Simulation summary

gaseous Fe(CO), name: carbonyliron by ωB97M-V//ωB97X-D3(BJ) (remark: unsure, as CCSD(T) disagrees; a ground state's spin is unsure; the neutral has a lower form) → adiabatic ionization energy 6.30 eV
Mo (110), bare, reaction MoO2Cl2 → MoO2Cl* + Cl* at a full inhibitor layer of pivalic acid (bound by tBuCOOH → C5H9O* + O* + ½ H2; 2.6 per nm²), less one molecule per cell,, 1.54 nm² cell, gas at 10 Pa by transition-state theory on optB88-vdW//r2SCAN+rVV10 (remark: not checked against measurements; an upper limit; with estimated vibrations) → log10 of the net rate per site in s⁻¹, ignoring competing reactions (250 °C) 4.2, log10 of the net rate per site in s⁻¹, ignoring competing reactions (400 °C) 4.2, log10 of the net rate per site in s⁻¹, ignoring competing reactions (550 °C) 4.1
YAl3N4 [Cm], Ni on Y's site, an ordered alloy by HSE06 (remark: this method missed its lab check) → lowest stable charge -1 e
CHCHCHCCH* dissociation to CHCHCHC* and CH* on the mixed Ni/Si termination of NiSi(010) (b < a < c setting) by harmonic transition-state theory on RPBE//rev-vdW-DF2 (remark: the surface itself rearranges) → log10 of the forward rate constant in s⁻¹ (200 °C) -2.5, log10 of the forward rate constant in s⁻¹ (300 °C) 0.1, log10 of the forward rate constant in s⁻¹ (400 °C) 2.0, log10 of the backward rate constant in s⁻¹ (300 °C, per site at unit coverages) -2.5
amorphous In-Zn oxide (In:Zn = 1:3), O atom (bonded to 2 In and 2 Zn; 2.99 Å from the defect) at interstitial H (charge -1; as H on metal; nearest metals Zn at 1.7 Å, Zn at 1.7 Å, Zn at 2.6 Å, Zn at 2.6 Å and Zn at 2.7 Å) by LAK on r2SCAN geometries (remark: such values missed their lab check; a learned potential made the glass; usually not the lowest form at this charge) → quadrupole coupling C_Q of ¹⁷O -2.72 MHz
aluminum- and chlorine-doped TiO2 anatase (2 Al in place of titanium and 2 Cl in place of oxygen in 8 formula units), lowest arrangement found, stress-free, space group P-1, the ideal anatase cell's axes a ≤ b, single domain at 0 K and fixed strain by PBEsol (remark: the same calculation in r2SCAN+rVV10 missed its lab check) → mean static permittivity 16.0, static permittivity along a 20.6, static permittivity along b 20.7, static permittivity along c 6.82
V_O with added S near the a-Al2O3/a-InGaZnO4 interface, 0.4 Å into the amorphous Al2O3 from interface 2 by HSE06 (remark: one site in one model) → net spin moment (charge state +1) 1 μB, length of the S atom's shortest bond, to Al (charge state +1) 2.335 Å, intrinsic atomic orbital (IAO) charge of the S atom (charge state +1) -0.13 e, largest Hirshfeld spin of one atom, on O (charge state +1) 0.42 μB
gas-phase DEA reaction PdO2 + e⁻ → PdO + O⁻ by B2GP-PLYP-D3(BJ)//ωB97X-D3(BJ) (remark: not checked against measurements; a ground state's spin is unsure) → thermochemical threshold energy at 0 K 0.96 eV
cubic diamond (carbon), Ga_C center, net spin 1 μB at charge 0 and 0 μB at charge -1 by HISS → mass-weighted displacement ΔQ between the charge states (0/-1) 0.57 amu^½ Å, largest displacement of an atom between the charge states (0/-1) 0.05 Å
gas-phase dissociative ionization e⁻ + InCl(OMe) → In(OMe)⁺ + Cl + 2 e⁻ by ωB97M-V//ωB97X-D3(BJ) (remark: not checked against measurements) → thermochemical threshold energy at 0 K 10.26 eV
Ga2O3 in the amorphous phase, Ga atom (bonded to 4 O; 3.43 Å from the defect) at an O vacancy (charge 0; the missing O was bonded to 4 Ga; nearest metals Ga at 1.5 Å, Ga at 1.8 Å, Ga at 2.3 Å, Ga at 2.3 Å and Ga at 3.4 Å) by r²SCAN (remark: such values missed their lab check; a learned potential made the glass) → quadrupole coupling C_Q of ⁷¹Ga -22.6 MHz, field-gradient asymmetry η 0.69
MoCl5 adsorbed on bare W(110), coverage 0.88 per nm², reacted: split into MoCl2 (on W) and 3 × Cl (on W), 3 Mo-Cl bonds opened by r2SCAN+rVV10 (remark: this method missed its lab check; other products may be lower) → reactive adsorption energy from the gas (negative if exothermic) -9.06 eV
the gas-phase dissociative electron attachment e⁻ + Ir(SiH3)(CO) → Ir(SiH3)⁻ + CO by ωB97M-V//ωB97X-D3(BJ) (remark: not checked against measurements) → thermochemical threshold energy at 0 K 0.39 eV
gas-phase dissociation SbCl2(SMe) → SbCl(SMe) + Cl by B2GP-PLYP-D3(BJ)//ωB97X-D3(BJ) (remark: not checked against measurements) → bond dissociation energy at 0 K 3.36 eV
H-covered Ge(001)-2×1, reaction SiH4(g) + H* → SiH3* + H2(g) (exchange with a surface group; the molecule's Si atom gives one of its own H atoms to the leaving group, and takes the surface's) at a surface Ge atom, 2.56 nm² cell by RPBE//r2SCAN+rVV10 (remark: not checked against measurements) → activation barrier (from the adsorbed state) 2.21 eV, transition-state energy (relative to the separated reactants) 2.38 eV, reverse barrier (from the adsorbed products) 2.42 eV, overall barrier (largest rise from any state to a later one, desorption included) 2.38 eV
ruthenium, Ta–vacancy pair moving on the Ru sublattice, path: the lowest for long-range travel by RPBE (remark: a rival form or path lies close; the same calculation in PBEsol missed its lab check) → migration volume (positive if pressure raises the barrier) 3.1 Å³, slope of the migration barrier with tensile biaxial strain in the (001) plane -72 meV/%, slope of the migration barrier with tensile strain under uniaxial stress along [100] (minimum over orientations) -61 meV/%, slope of the migration barrier with tensile strain under uniaxial stress along [100] (maximum over orientations) 27 meV/%
ordered PbZr0.5Ti0.5O3 [R3m, no. 160], Cr_Ti center by DD-RSH-CAM (remark: this charge state isn't settled) → distance from the Cr atom to its nearest neighbour, O (charge +1) 1.83 Å, displacement of the Cr atom from the lattice site (charge +1) 0.22 Å, distance from the Cr atom to its nearest neighbour, O (charge -1) 2.00 Å, displacement of the Cr atom from the lattice site (charge -1) 0.12 Å
gaseous Se(CF3)2, name: bis(trifluoromethyl)selenium by ωB97X-D3(BJ) → Se-C distance (center to ligand) 1.961 Å, C-Se-C angle 96 degrees
electron-impact fragmentation of MnO2F gas into the cation MnO2⁺ and the atomic anion F⁻ by PBE0-D3(BJ)//ωB97X-D3(BJ) (remark: not checked against measurements; the double hybrid and the other functionals disagree; a ground state's spin is unsure) → thermochemical threshold energy at 0 K 11.29 eV
Ga in place of one Si atom in the top plane of the Si-terminated hexagonal MoSi2(10-11) surface by rev-vdW-DF2 → height of Ga above the clean surface's top atoms 0.28 Å, displacement of Ga from the lattice site 0.34 Å, distance from Ga to the nearest Si 2.63 Å, distance from Ga to the nearest Mo 2.76 Å, Bader charge of Ga 0.14 e, largest displacement of a host atom 0.12 Å
H atom transfer from adsorbed CH3CHCHC(CH3)O to the Al-terminated θ-CuAl2(001) surface, leaving CH3CCHC(CH3)O* by harmonic transition-state theory on r2SCAN+rVV10//rev-vdW-DF2 (remark: the same calculation in rev-vdW-DF2 missed its lab check on barriers) → log10 of the forward rate constant in s⁻¹ (200 °C) 0.1, log10 of the forward rate constant in s⁻¹ (300 °C) 2.3, log10 of the forward rate constant in s⁻¹ (400 °C) 3.9, log10 of the backward rate constant in s⁻¹ (300 °C, per site at unit coverages) 5.0, log10 of the reaction probability per collision from the gas (300 °C) 0.0
β-Si3N4(0001) with 6.0 NH2 and 6.0 NH per nm², band of the C-C stretch of CH3 bonded to C (mixed with the rock of CH3 bonded to C; one mode per cell) at the reacting site after the step N-H* + Hf(NEtMe)4 → N-Hf(NEtMe)3* + HNEtMe, 1.5 nm² cell by r2SCAN+rVV10 (remark: not checked against measurements; the product may have lower forms) → infrared intensity (per cell, field normal to the surface) 1.3 km/mol
gas-phase dissociation InCl3(thf) → InCl3 + THF, thf: tetrahydrofuran by B2GP-PLYP-D3(BJ)//ωB97X-D3(BJ) (remark: not checked against measurements) → bond dissociation energy at 0 K 1.25 eV
dried amorphous SiO2 surface with strained, exposed Si and a free OH density of 1.4 nm⁻², Si atom (in C8H11O2Si; bonded to 2 O and C, and to O of the surface) of reacted SiPh(OMe)3 (split into C8H11O2Si (on O) and CH3O (on Si)), coverage 0.69 per nm² by PBEsol ΔSCF on r2SCAN+rVV10 geometries (remark: its lab check passed, but had no case like this; one small patch, and a learned potential made the glass; the surface is metastable, as it has a lower form; other products may be lower) → core-level Si 2p3/2 binding energy (from the vacuum level of the adsorbate-free surface, calibrated to one measured line) 106.64 eV, core-level Si 2p3/2 binding-energy shift (relative to the substrate's own line) -1.93 eV